formula  space group  case  method  result
NaBi3O3SICl  P21/m  -  DFT-HSE06  theoretical bandgap 1.56 eV
BiAlO3 (bismuth aluminum oxide)  Pcca  -  DFT-r2SCAN  ΔH_f -2.27 eV per atom
PbHf2GeO8  I-42m  -  DFT-HSE06  theoretical direct band gap 2.77 eV; theoretical band gap including spin-orbit coupling 2.67 eV
intermetallic Zn7Ga2(2-1-11) surface  P-31m  -  DFT-r2SCAN  work function φ 4.08 eV
Co2NbAl  P63/mmc  -  DFT-r2SCAN  volume per atom 13.7 Å³/atom
RbFe(CO3)(SeO3)  R3  -  r2SCAN+U+rVV10  ΔH_f -1.53 eV per atom
ReGaSi (rhenium gallium silicide)  P4/nmm  -  DFT-r2SCAN  theoretical direct band gap 0.94 eV
Ba2AlTaO6  Fm-3m  -  DFT-r2SCAN  self-trapping energy E_ST of a hole 0.31 eV; STH level depth 1.20 eV
InGa2P3 (indium gallium phosphide)  Cc  start: r²SCAN  G0W0@r2SCAN  lowest direct r2SCAN+G0W0 bandgap 2.24 eV; direct QP gap minus fundamental QP gap (G_0W_0 from r2SCAN) 0.00 eV
Ca3Sc8In3S16 (calcium scandium indium sulfide)  R-3m  -  DFT-r2SCAN  crystallographic density D_x 3.28 g/cm³; energy relative to the most stable decomposition products 43 meV atom⁻¹; cohesive energy per atom 5.06 eV per atom; total density of states (TDOS) at E_F 0.21 per eV per atom
intermetallic PdCuIn2  P63/mmc  -  rev-vdW-DF2  crystallographic density D_x 8.93 g/cm³; energy relative to the most stable decomposition products 159 meV atom⁻¹; total density of states (TDOS) at E_F 0.24 per eV per atom
K2BeTiO4 (potassium beryllium titanium oxide)  Pca21  (010) face  r2SCAN+rVV10  surface formation energy 0.62 J m⁻²